Simulation summary

According to HSE06-D3(BJ)//r2SCAN+rVV10, the reaction O-H* + SiH2I2 → O-SiH2I* + HI (first ligand exchange) on non-crystalline SiO₂ with 4.1 surface OH per nm² (1.45 nm² surface cell) (remark: not checked against measurements; one patch of a glass that a learned potential made) has an adsorption energy before reaction (negative if bound) of -0.96 eV, a reaction energy (from the separated reactants to the separated products) of -0.44 eV, a reaction energy (from the separated reactants to the separated products, at the best site found) of -0.69 eV, a reaction energy (from the separated reactants to the adsorbed products, before desorption) of -0.74 eV and a desorption energy of the gaseous product of 0.30 eV.